DFT results

transition-state theory on r²SCAN+rVV10 gives the reaction Hf(NEtMe)4 → C12H31HfN4* + H* (by C-H scission; Hf(NEtMe)4 = tetrakis(ethylmethylamido)hafnium) at a full inhibitor layer of bis(dimethylamino)dimethylsilane (bound by SiMe2(NMe2)2 → SiC4H12N* + C2H6N*; 1.3 per nm²) on bare W(110) (1.48 nm² cell, gas at 10 Pa) (remark: not checked against measurements; a product has no bond to the surface, and might desorb; an unconfirmed saddle; with estimated vibrations) a log10 of the reverse rate constant in s⁻¹ (250 °C) of 4.4.

HSE06 gives a nearest-neighbor V_O–N_O pair in rutile SnO2 [P4_2/mnm] (minimum-energy configuration at every charge state) (remark: not checked against measurements) a relaxation volume (charge +2, Fermi level at the valence band top) of 4.0 Å³ and a relaxation volume (charge +2, Fermi level at the conduction band bottom) of 21.6 Å³.

harmonic transition-state theory on rev-vdW-DF2 gives CH3C(CH)CH* → CH3CCH* + CH* on Al/Ni-terminated NiAl(110) (remark: this method missed its lab check on barriers) a log10 of the forward rate constant in s⁻¹ (200 °C) of 2.6, a log10 of the forward rate constant in s⁻¹ (300 °C) of 4.4, a log10 of the forward rate constant in s⁻¹ (400 °C) of 5.6 and a log10 of the backward rate constant in s⁻¹ (300 °C, per site at unit coverages) of 4.8.

r²SCAN+rVV10 predicts that the etch step (*Ge)(*Si)SiF2 + F(g) → (*Ge)SiF3 + *Si• (F• breaking the Si-Si back bond; once the site has reacted with 1 F2) on Si0.5Ge0.5(100)-(2×1) with its dimer atoms each bearing one F (site with one Si initially bonded to two F (1.59, 1.59 Å), one Si (2.34 Å) and one Ge (2.38 Å), cell area 1.22 nm²) (remark: this method missed its lab check on barriers; no saddle was found; one random arrangement of the alloy; semilocal DFT tends to lower or remove radicals' barriers; the path was followed in a higher electronic state) has an activation barrier (from the start of the path) of 0.00 eV.

r²SCAN+rVV10 gives polar orthorhombic (Pca21) ZrO2 with Ba on 3.12% of the cation sites and compensating vacancies on 1.56% of the O sites ((001) film at -3% biaxial strain, one quasi-random Zr31BaO63 cell) (remark: not checked against measurements) a lattice constant a of 5.133 Å, a lattice constant b of 4.910 Å and a lattice constant c of 5.216 Å.

rev-vdW-DF2 gives the reaction Ir(acac)(CO)2* + O* → Ir(CO)2* + CH3C(O)2CHC(CH3)O* on Ir(211) (acac: acetylacetonate) (remark: this method missed its lab check; the saddle is only one stage's, and another may be higher; DFT didn't follow the whole path; the saddle is mainly another motion than the bond's breaking) an activation barrier from the separately adsorbed reactants of 2.27 eV.

harmonic transition-state theory on optB88-vdW//rev-vdW-DF2 predicts that CH3C(O)2CHC(C)O(ads) → CH3C(O)2CC(C)O(ads) + H(ads) on the Mo(110) surface (remark: the same calculation in rev-vdW-DF2 missed its lab check on barriers) has a log10 of the forward rate constant in s⁻¹ (200 °C) of -0.1, a log10 of the forward rate constant in s⁻¹ (300 °C) of 2.3, a log10 of the forward rate constant in s⁻¹ (400 °C) of 4.0 and a log10 of the backward rate constant in s⁻¹ (300 °C, per site at unit coverages) of 3.4.

HSE06 gives a nearest-neighbor H_i–V_P pair in InP (minimum-energy configuration at every charge state) a transition level above the valence band top at a hydrostatic volume change of -1.5% (+2/0) of 0.666 eV, a transition level above the valence band top at a hydrostatic volume change of +1.5% (+2/0) of 0.848 eV, a transition level above the valence band top at +2% biaxial strain in the (001) plane in the most favourable orientation (+2/0) of 0.688 eV, a transition level above the valence band top at -1% strain under uniaxial stress along [110] in the most favourable orientation (+2/0) of 0.643 eV and a transition level above the valence band top at +1% strain under uniaxial stress along [110] in the most favourable orientation (+2/0) of 0.740 eV.

r2SCAN predicts that Mg-doped monoclinic ZrO2 (P21/c) with Mg on 3.12% of cation sites and charge-compensating vacancies on 1.56% of O sites (film constrained in plane to the (001) net of the polar phase, biaxially strained by -2%, own lowest-energy orientation, alloy modeled by one Zr31MgO63 SQS) (remark: not checked against measurements) has a shortest edge of the pseudocubic cell of 4.969 Å, a middle edge of the pseudocubic cell of 5.171 Å and a longest edge of the pseudocubic cell of 5.405 Å.

ωB97M-V//PBE0-D3(BJ) predicts that the gas-phase reaction SnMe2F2 → SnMeF2 + Me has a bond dissociation enthalpy at 298 K of 290.3 kJ/mol, a Gibbs energy of reaction at 298 K and 1 bar of 242 kJ/mol, a Gibbs energy of reaction at 500 K and 1 bar of 208 kJ/mol and a Gibbs energy of reaction at 700 K and 1 bar of 174 kJ/mol.

rev-vdW-DF2 gives the band of the bend of GeH bonded to B, Ge and two Si (2 modes per cell) at the reacting site after the step BH3(g) + H* → BH2* + H2(g) (at a surface Ge atom next to Ge) on Si(001)(2×1)-H (computational cell 2.4 nm² in area) (remark: not checked against measurements; the product may have lower forms) an infrared intensity (per cell, field normal to the surface) of 0.4 km/mol.

r²SCAN+rVV10 gives zinc blende Zn0.67Mg0.33O with uncompensated vacancies on 6.25% of the O sites (fully relaxed Zn32Mg16O45 supercell, one special quasi-random structure) a mean Bader charge of Zn of 1.14 e, a mean Bader charge of Mg of 1.73 e and a mean Bader charge of O of -1.43 e.

PBE0-D3(BJ)//ωB97X-D3(BJ) predicts that the gas-phase dissociative ionization e⁻ + TiCl(OMe)3 → Ti(OMe)3⁺ + Cl + 2 e⁻ (remark: not checked against measurements) has a thermochemical threshold energy at 0 K of 10.88 eV.

rev-vdW-DF2 on r²SCAN+rVV10 geometries gives one He atom on free-standing monolayer h-BN with a triangular nine-atom hole (six B and three N) whose 9 rim atoms each carry one H (remark: r2SCAN+rVV10 missed its lab check on the few such cases measured; partly strain, at r2SCAN+rVV10's lattice constant; only a gas that has settled in a well meets a barrier) an energy relative to the free gas (at the transition state for passing through) of -0.001 eV.

r2SCAN gives the 14 O atoms (those within 4 Å of the defect) at an O vacancy (charge +2; the missing O was bonded to 1 Ga and 2 Zn; nearest metals Zn at 2.4 Å, Zn at 2.5 Å, Ga at 2.7 Å, In at 2.9 Å and Ga at 3.4 Å) in a-InGaZnO (In:Ga:Zn = 5:1:3) (remark: not checked against measurements; a learned potential made the glass; without the cell's charged background, about 0.2 eV higher per unit of positive charge) a mean initial-state O 1s binding-energy shift (relative to the same atoms without the defect) of 0.12 eV.

HSE06 on r²SCAN geometries gives an O atom (bonded to 3 In; 3.41 Å from the defect) at an O vacancy (charge +2; the missing O was bonded to 1 In, 1 Ga and 1 Zn; nearest metals Ga at 2.1 Å, In at 2.5 Å, Zn at 2.5 Å, In at 3.3 Å and Ga at 3.4 Å) in InGaZnO4 (amorphous, low density, 4.75 g/cm³) (remark: such values missed their lab check; a learned potential made the glass) a quadrupole coupling C_Q of ¹⁷O of -4.57 MHz.